DFT results

Cl/Rh(111) at 0.25 ML coverage by RPBE (remark: the added element's arrangement is assumed) => work function 5.00 eV
(210)-oriented cubic Al3Sc surface in Pm-3m, outer planes as cut: AlSc/Al2/AlSc/Al2 at depths of 0.0/0.9/1.8/2.7 Å by RPBE//rev-vdW-DF2 (remark: not checked against measurements) => work function 3.07 eV